Relaxed structures from a DFT study of Mg substituting for Al at the Σ3 (111)[1-10] symmetric tilt grain boundary in CsCl-type RhAl

They can include metastable forms and reference structures, such as a clean host or a free molecule. Learned potentials proposed many of the starting structures, and made any amorphous part.

A periodic cell (Al63MgRh64), relaxed in r2SCAN:
128
Lattice="11.9142 0 0 0 11.9142 0 0 0 11.9142" pbc="T T T"
Rh 5.962 0 0.001
Rh 8.929 0 0.001
Rh 5.962 2.978 0.001
Rh 8.929 2.978 0.001
Rh -0.001 5.962 0.001
Rh 2.977 5.962 0.001
Rh 5.957 5.958 0.001
Rh 8.934 5.958 0.001
Rh -0.001 8.93 0.001
Rh 2.977 8.93 0.001
Rh 5.957 8.935 0.001
Rh 8.934 8.935 0.001
Mg 1.488 1.489 1.49
Al 4.454 1.489 1.49
Al 7.446 1.489 1.49
Al 10.437 1.489 1.49
Al 1.489 4.455 1.49
Al 4.467 4.468 1.49
Al 7.445 4.467 1.49
Al 10.424 4.468 1.49
Al 1.488 7.446 1.49
Al 4.467 7.446 1.49
Al 7.445 7.446 1.49
Al 10.424 7.446 1.49
Al 1.488 10.437 1.49
Al 4.467 10.425 1.49
Al 7.445 10.425 1.49
Al 10.424 10.425 1.49
Rh 5.962 0 2.979
Rh 8.929 0 2.979
Rh 3.004 3.004 3.005
Rh 5.962 2.978 2.979
Rh 8.929 2.978 2.979
Rh 11.887 3.004 3.005
Rh -0.001 5.962 2.979
Rh 2.977 5.962 2.979
Rh 5.957 5.958 2.979
Rh 8.934 5.958 2.979
Rh -0.001 8.93 2.979
Rh 2.978 8.93 2.979
Rh 5.957 8.935 2.979
Rh 8.934 8.935 2.979
Rh 3.004 11.888 3.005
Rh 11.887 11.888 3.005
Al 1.489 1.489 4.456
Al 4.467 1.489 4.468
Al 7.445 1.489 4.468
Al 10.424 1.489 4.468
Al 1.488 4.468 4.468
Al 4.469 4.47 4.471
Al 7.445 4.467 4.468
Al 10.422 4.47 4.471
Al 1.488 7.446 4.468
Al 4.466 7.446 4.468
Al 7.445 7.446 4.468
Al 10.425 7.446 4.468
Al 1.488 10.425 4.468
Al 4.469 10.422 4.471
Al 7.445 10.425 4.468
Al 10.422 10.422 4.471
Rh -0.001 0 5.963
Rh 2.978 0 5.963
Rh 5.957 0 5.958
Rh 8.934 0 5.958
Rh -0.001 2.978 5.963
Rh 2.977 2.978 5.963
Rh 5.957 2.978 5.958
Rh 8.934 2.978 5.958
Rh -0.001 5.958 5.958
Rh 2.978 5.957 5.958
Rh 5.957 5.957 5.958
Rh 8.935 5.957 5.958
Rh -0.001 8.935 5.958
Rh 2.978 8.935 5.958
Rh 5.956 8.935 5.958
Rh 8.935 8.935 5.958
Al 1.488 1.489 7.447
Al 4.467 1.489 7.447
Al 7.445 1.489 7.447
Al 10.424 1.489 7.447
Al 1.488 4.467 7.447
Al 4.466 4.467 7.447
Al 7.445 4.467 7.447
Al 10.425 4.467 7.447
Al 1.488 7.446 7.447
Al 4.466 7.446 7.447
Al 7.445 7.446 7.447
Al 10.425 7.446 7.447
Al 1.488 10.425 7.447
Al 4.466 10.425 7.447
Al 7.445 10.425 7.447
Al 10.425 10.425 7.447
Rh -0.001 0 8.931
Rh 2.977 0 8.931
Rh 5.957 0 8.936
Rh 8.934 0 8.936
Rh -0.001 2.978 8.931
Rh 2.977 2.978 8.93
Rh 5.957 2.978 8.935
Rh 8.934 2.978 8.935
Rh -0.001 5.958 8.936
Rh 2.978 5.957 8.936
Rh 5.956 5.957 8.936
Rh 8.935 5.957 8.936
Rh -0.001 8.935 8.936
Rh 2.978 8.935 8.936
Rh 5.956 8.935 8.936
Rh 8.935 8.935 8.936
Al 1.488 1.489 10.438
Al 4.467 1.489 10.425
Al 7.445 1.489 10.426
Al 10.424 1.489 10.425
Al 1.488 4.468 10.425
Al 4.469 4.47 10.423
Al 7.445 4.467 10.426
Al 10.422 4.47 10.423
Al 1.488 7.446 10.426
Al 4.466 7.446 10.426
Al 7.445 7.446 10.426
Al 10.425 7.446 10.426
Al 1.488 10.425 10.425
Al 4.469 10.422 10.423
Al 7.445 10.425 10.426
Al 10.422 10.422 10.423
Rh 3.004 3.004 11.889
Rh 11.887 3.004 11.889
Rh 3.004 11.888 11.889
Rh 11.887 11.888 11.888

A periodic cell (Al55MgRh56), relaxed in r2SCAN with the first 20 atoms held:
112
Lattice="8.4246 0 0 4.2123 7.2959 0 0 0 24.8671" pbc="T T T"
Rh 2.106 1.216 0
Rh 6.318 1.216 0
Rh 4.212 4.864 0
Rh 8.425 4.864 0
Al 0 0 1.223
Al 4.212 0 1.223
Al 2.106 3.648 1.223
Al 6.318 3.648 1.223
Rh 4.212 2.432 1.934
Rh 8.425 2.432 1.934
Rh 6.318 6.08 1.934
Rh 10.531 6.08 1.934
Rh 4.212 2.432 22.933
Rh 8.425 2.432 22.933
Rh 6.318 6.08 22.933
Rh 10.531 6.08 22.933
Al 0 0 23.644
Al 4.212 0 23.644
Al 2.106 3.648 23.644
Al 6.318 3.648 23.644
Al 2.106 1.216 2.713
Al 6.318 1.216 2.713
Al 4.212 4.864 2.713
Al 8.424 4.864 2.712
Rh -0.001 -0.001 3.674
Rh 6.319 3.648 3.676
Rh 10.529 3.648 3.676
Rh 8.424 7.294 3.676
Al 4.211 2.431 4.477
Al 8.424 2.43 4.481
Al 6.317 6.079 4.481
Al 10.53 6.079 4.481
Rh 2.102 1.212 5.354
Rh 6.32 1.212 5.354
Rh 4.211 4.866 5.355
Rh 8.423 4.862 5.358
Al 2.105 3.645 6.218
Al 6.317 3.645 6.218
Al 4.211 7.293 6.217
Al 8.423 7.294 6.218
Rh 4.211 2.428 7.035
Rh 8.423 2.422 7.068
Rh 6.312 6.079 7.068
Rh 10.534 6.079 7.068
Al 2.112 1.216 7.97
Al 6.309 1.216 7.97
Al 4.211 4.85 7.971
Al 8.423 4.859 7.955
Rh 6.351 3.663 8.751
Rh 10.494 3.663 8.751
Rh 4.21 7.29 8.751
Rh 8.423 7.251 8.751
Mg 4.21 2.426 9.715
Al 8.423 2.428 9.724
Al 6.318 6.073 9.725
Al 10.528 6.073 9.725
Rh 2.067 1.188 10.539
Rh 6.354 1.188 10.539
Rh 4.21 4.901 10.539
Rh 8.422 4.858 10.533
Al 4.21 0 11.21
Al 2.109 3.639 11.21
Al 6.311 3.639 11.21
Al 4.21 7.29 11.216
Rh 4.21 2.431 12.492
Rh 8.422 2.438 12.453
Rh 6.322 6.075 12.454
Rh 10.522 6.075 12.454
Al 2.104 3.642 13.656
Al 6.316 3.642 13.656
Al 4.21 7.29 13.659
Al 8.422 7.29 13.656
Rh 2.101 1.209 14.371
Rh 6.318 1.209 14.371
Rh 4.21 4.861 14.371
Rh 8.422 4.858 14.37
Al 4.21 2.426 15.148
Al 8.422 2.427 15.146
Al 6.316 6.074 15.146
Al 10.528 6.074 15.146
Rh 2.103 3.643 16.113
Rh 6.317 3.643 16.113
Rh 4.21 7.291 16.114
Rh 8.422 7.291 16.113
Al 2.104 1.212 16.914
Al 6.316 1.212 16.914
Al 4.21 4.86 16.914
Al 8.422 4.86 16.915
Rh 4.21 2.428 17.794
Rh 8.423 2.428 17.795
Rh 6.316 6.076 17.795
Rh 10.529 6.076 17.795
Al 2.105 3.645 18.651
Al 6.317 3.645 18.651
Al 4.211 7.293 18.652
Al 8.423 7.293 18.651
Rh 2.105 1.215 19.509
Rh 6.317 1.215 19.509
Rh 4.211 4.862 19.509
Rh 8.423 4.862 19.509
Al 4.211 2.431 20.389
Al 8.424 2.431 20.389
Al 6.317 6.079 20.389
Al 10.53 6.079 20.389
Rh -0.001 -0.001 21.19
Rh 4.212 -0.001 21.19
Rh 2.105 3.648 21.19
Rh 6.318 3.647 21.19
Al 2.106 1.216 22.158
Al 6.318 1.216 22.158
Al 4.212 4.864 22.157
Al 8.424 4.864 22.158

A periodic cell (Al55MgRh56), relaxed in r2SCAN with the first 20 atoms held:
112
Lattice="8.4246 0 0 4.2123 7.2959 0 0 0 24.8671" pbc="T T T"
Rh 2.106 1.216 0
Rh 6.318 1.216 0
Rh 4.212 4.864 0
Rh 8.425 4.864 0
Al 0 0 1.223
Al 4.212 0 1.223
Al 2.106 3.648 1.223
Al 6.318 3.648 1.223
Rh 4.212 2.432 1.934
Rh 8.425 2.432 1.934
Rh 6.318 6.08 1.934
Rh 10.531 6.08 1.934
Rh 4.212 2.432 22.933
Rh 8.425 2.432 22.933
Rh 6.318 6.08 22.933
Rh 10.531 6.08 22.933
Al 0 0 23.644
Al 4.212 0 23.644
Al 2.106 3.648 23.644
Al 6.318 3.648 23.644
Al 2.106 1.216 2.711
Al 6.318 1.216 2.71
Al 4.212 4.864 2.711
Al 8.424 4.864 2.71
Rh -0.001 0 3.676
Rh 4.212 0 3.675
Rh 2.106 3.647 3.675
Rh 6.317 3.647 3.675
Al 4.211 2.431 4.478
Al 8.423 2.431 4.478
Al 6.317 6.079 4.478
Al 10.53 6.079 4.478
Rh 2.105 1.215 5.355
Rh 6.317 1.215 5.355
Rh 4.211 4.862 5.355
Rh 8.423 4.863 5.35
Al 6.317 3.646 6.214
Al 10.529 3.646 6.215
Al 4.211 7.294 6.215
Al 8.423 7.293 6.214
Rh 4.21 2.429 7.069
Rh 8.423 2.432 7.064
Rh 6.32 6.074 7.064
Rh 10.526 6.075 7.064
Al 8.422 4.86 7.949
Al 2.103 1.211 7.954
Al 6.317 1.211 7.954
Al 4.21 4.861 7.954
Rh 6.324 3.648 8.747
Rh 10.52 3.648 8.747
Rh 4.21 7.292 8.72
Rh 8.422 7.282 8.747
Al 4.21 2.427 9.708
Al 8.422 2.42 9.726
Al 6.31 6.079 9.726
Al 10.535 6.079 9.727
Rh 2.144 1.234 10.484
Rh 6.276 1.234 10.484
Rh 4.21 4.813 10.484
Rh 8.422 4.859 10.496
Al 6.321 3.646 11.214
Al 10.522 3.646 11.214
Mg 4.21 7.291 11.237
Al 8.422 7.284 11.214
Rh 4.209 2.432 12.447
Rh 8.421 2.512 12.466
Rh 6.386 6.039 12.467
Rh 10.456 6.038 12.467
Al 6.318 3.644 13.658
Al 10.524 3.644 13.657
Al 4.209 7.289 13.688
Al 8.421 7.287 13.657
Rh 2.1 1.209 14.365
Rh 6.318 1.209 14.365
Rh 4.209 4.861 14.366
Rh 8.421 4.859 14.4
Al 4.209 2.426 15.141
Al 8.421 2.429 15.149
Al 6.317 6.073 15.15
Al 10.525 6.073 15.15
Rh 2.106 3.641 16.118
Rh 6.313 3.641 16.118
Rh 4.209 7.291 16.126
Rh 8.421 7.294 16.118
Al 2.105 1.213 16.914
Al 6.314 1.213 16.914
Al 4.209 4.857 16.914
Al 8.422 4.859 16.924
Rh 4.21 2.428 17.797
Rh 8.422 2.427 17.798
Rh 6.315 6.077 17.798
Rh 10.529 6.077 17.798
Al 2.104 3.645 18.653
Al 6.316 3.645 18.653
Al 4.21 7.293 18.658
Al 8.422 7.294 18.653
Rh 2.105 1.214 19.511
Rh 6.316 1.214 19.511
Rh 4.21 4.862 19.511
Rh 8.423 4.862 19.512
Al 4.211 2.431 20.389
Al 8.423 2.431 20.39
Al 6.317 6.079 20.39
Al 10.53 6.079 20.39
Rh -0.001 -0.001 21.192
Rh 6.318 3.647 21.191
Rh 10.53 3.648 21.191
Rh 8.424 7.295 21.191
Al 2.106 1.216 22.158
Al 6.318 1.216 22.158
Al 4.212 4.863 22.158
Al 8.424 4.864 22.159

A slab (Al55MgRh56), relaxed in r2SCAN with the first 20 atoms held:
112
Lattice="8.4246 0 0 4.2123 7.2959 0 0 0 36.31" pbc="T T F"
Rh 4.208 2.438 16.63
Rh 8.42 2.438 16.63
Rh 6.314 6.086 16.63
Rh 10.526 6.086 16.63
Al 4.208 0.006 17.323
Al 8.421 0.006 17.323
Al 6.314 3.654 17.323
Al 10.527 3.654 17.323
Rh 2.102 1.222 18.542
Rh 6.314 1.222 18.542
Rh 4.208 4.87 18.542
Rh 8.42 4.87 18.542
Al 4.208 0.006 19.759
Al 8.421 0.006 19.759
Al 6.314 3.654 19.759
Al 10.527 3.654 19.759
Rh 4.208 2.438 20.448
Rh 8.42 2.438 20.448
Rh 6.314 6.086 20.448
Rh 10.526 6.086 20.448
Rh 4.207 2.437 6.501
Rh 8.419 2.437 6.501
Rh 6.313 6.085 6.501
Rh 10.525 6.085 6.501
Al 4.207 0.006 7.134
Al 8.419 0.006 7.134
Al 6.313 3.654 7.134
Al 10.525 3.654 7.134
Rh 2.101 1.221 8.092
Rh 6.313 1.221 8.092
Rh 4.207 4.869 8.092
Rh 8.419 4.869 8.092
Al 4.207 2.438 8.889
Al 8.419 2.438 8.889
Al 6.313 6.085 8.889
Al 10.525 6.085 8.889
Rh 4.207 0.005 9.799
Rh 8.419 0.005 9.799
Rh 6.313 3.653 9.799
Rh 10.526 3.653 9.799
Al 2.101 1.221 10.592
Al 6.313 1.221 10.592
Al 4.207 4.869 10.592
Al 8.419 4.869 10.592
Rh 4.207 2.437 11.5
Rh 8.42 2.437 11.5
Rh 6.313 6.085 11.5
Rh 10.526 6.085 11.5
Al 4.207 0.004 12.32
Al 8.42 0.004 12.32
Al 6.313 3.652 12.32
Al 10.526 3.652 12.32
Rh 2.101 1.221 13.199
Rh 6.313 1.221 13.199
Rh 4.207 4.869 13.199
Rh 8.42 4.869 13.199
Al 4.207 2.437 14.074
Al 8.42 2.437 14.073
Al 6.314 6.085 14.073
Al 10.526 6.085 14.073
Rh 4.207 0.005 14.877
Rh 8.42 0.005 14.877
Rh 6.314 3.653 14.877
Rh 10.526 3.653 14.877
Al 2.102 1.222 15.834
Al 6.314 1.222 15.834
Al 4.208 4.869 15.834
Al 8.42 4.869 15.834
Al 2.101 1.221 21.247
Al 6.315 1.221 21.247
Al 4.208 4.87 21.247
Al 8.42 4.87 21.248
Rh 4.207 0.005 22.199
Rh 8.42 0.005 22.203
Rh 6.314 3.653 22.2
Rh 10.526 3.653 22.199
Al 4.208 2.437 23.012
Al 8.42 2.436 23.013
Al 6.312 6.086 23.013
Al 10.527 6.086 23.013
Rh 2.1 1.22 23.874
Rh 6.315 1.22 23.874
Rh 4.207 4.871 23.875
Rh 8.42 4.869 23.875
Al 4.207 0.006 24.748
Al 6.313 3.653 24.749
Al 10.527 3.653 24.749
Al 8.42 0.005 24.779
Rh 4.207 2.438 25.584
Rh 8.42 2.437 25.585
Rh 6.313 6.086 25.585
Rh 10.527 6.086 25.585
Al 2.098 1.22 26.471
Al 6.316 1.22 26.471
Al 4.207 4.872 26.471
Al 8.42 4.87 26.474
Rh 6.325 3.661 27.248
Rh 10.514 3.661 27.248
Rh 8.42 7.289 27.247
Rh 8.42 0.006 27.296
Al 4.207 2.438 28.273
Al 8.42 2.423 28.307
Al 6.301 6.093 28.306
Al 10.539 6.093 28.305
Rh 2.145 1.247 28.944
Rh 6.27 1.248 28.944
Rh 4.207 4.82 28.945
Rh 8.42 4.871 28.966
Al 4.208 0.009 29.802
Al 6.311 3.652 29.803
Al 10.528 3.652 29.803
Mg 8.419 0.007 30.085

A slab (Al55MgRh56), relaxed in r2SCAN with the first 20 atoms held:
112
Lattice="8.4246 0 0 4.2123 7.2959 0 0 0 36.31" pbc="T T F"
Rh 4.208 2.438 16.63
Rh 8.42 2.438 16.63
Rh 6.314 6.086 16.63
Rh 10.526 6.086 16.63
Al 4.208 0.006 17.323
Al 8.421 0.006 17.323
Al 6.314 3.654 17.323
Al 10.527 3.654 17.323
Rh 2.102 1.222 18.542
Rh 6.314 1.222 18.542
Rh 4.208 4.87 18.542
Rh 8.42 4.87 18.542
Al 4.208 0.006 19.759
Al 8.421 0.006 19.759
Al 6.314 3.654 19.759
Al 10.527 3.654 19.759
Rh 4.208 2.438 20.448
Rh 8.42 2.438 20.448
Rh 6.314 6.086 20.448
Rh 10.526 6.086 20.448
Rh 4.207 2.437 6.5
Rh 8.419 2.437 6.5
Rh 6.313 6.085 6.5
Rh 10.525 6.085 6.5
Al 4.207 0.006 7.134
Al 8.419 0.006 7.134
Al 6.313 3.654 7.134
Al 10.526 3.654 7.134
Rh 2.101 1.221 8.092
Rh 6.313 1.222 8.092
Rh 4.207 4.869 8.092
Rh 8.419 4.869 8.092
Al 4.207 2.438 8.888
Al 8.419 2.438 8.888
Al 6.313 6.086 8.888
Al 10.526 6.086 8.888
Rh 4.207 0.005 9.8
Rh 8.419 0.005 9.8
Rh 6.313 3.653 9.8
Rh 10.526 3.653 9.8
Al 2.101 1.221 10.591
Al 6.313 1.221 10.591
Al 4.207 4.869 10.591
Al 8.42 4.869 10.591
Rh 4.207 2.437 11.5
Rh 8.42 2.437 11.5
Rh 6.313 6.085 11.5
Rh 10.526 6.085 11.5
Al 4.207 0.004 12.32
Al 8.42 0.004 12.32
Al 6.314 3.652 12.32
Al 10.526 3.652 12.32
Rh 2.101 1.221 13.199
Rh 6.314 1.221 13.199
Rh 4.207 4.869 13.199
Rh 8.42 4.869 13.198
Al 4.207 2.437 14.073
Al 8.42 2.437 14.073
Al 6.314 6.085 14.073
Al 10.526 6.085 14.073
Rh 4.208 0.005 14.877
Rh 8.42 0.005 14.877
Rh 6.314 3.653 14.877
Rh 10.526 3.653 14.877
Al 2.102 1.222 15.834
Al 6.314 1.222 15.834
Al 4.208 4.869 15.834
Al 8.42 4.869 15.834
Al 2.102 1.222 21.25
Al 6.314 1.222 21.25
Al 4.208 4.869 21.249
Al 8.42 4.87 21.248
Rh 4.208 0.005 22.201
Rh 8.42 0.005 22.199
Rh 6.314 3.653 22.201
Rh 10.526 3.653 22.201
Al 4.208 2.437 23.017
Al 8.42 2.437 23.013
Al 6.314 6.085 23.012
Al 10.527 6.085 23.013
Rh 2.1 1.22 23.875
Rh 6.316 1.22 23.875
Rh 4.208 4.871 23.875
Rh 8.42 4.869 23.875
Al 4.208 0.007 24.756
Al 8.42 0.005 24.751
Al 6.312 3.652 24.756
Al 10.528 3.652 24.756
Rh 4.208 2.438 25.573
Rh 8.42 2.434 25.581
Rh 6.311 6.087 25.581
Rh 10.529 6.087 25.581
Al 2.113 1.227 26.495
Al 6.303 1.227 26.495
Al 4.208 4.857 26.496
Al 8.42 4.869 26.469
Rh 8.42 0.006 27.245
Rh 6.34 3.669 27.262
Rh 10.501 3.669 27.262
Rh 8.42 7.273 27.262
Al 8.42 2.437 28.285
Al 6.313 6.086 28.282
Al 10.527 6.086 28.283
Mg 4.208 2.438 28.368
Rh 2.046 1.19 28.997
Rh 6.37 1.189 28.997
Rh 4.208 4.936 28.998
Rh 8.42 4.871 28.972
Al 8.42 0.009 29.83
Al 6.345 3.669 29.821
Al 10.495 3.669 29.821
Al 8.42 7.27 29.82
